Calculated properties

We ran PW91 on a neutral C vacancy in rock-salt TaC in Fm-3m (32-atom cell) and found that its electronic DOS in a window of about ±0.4 eV centered on the Fermi energy is 0.334 states/eV per atom.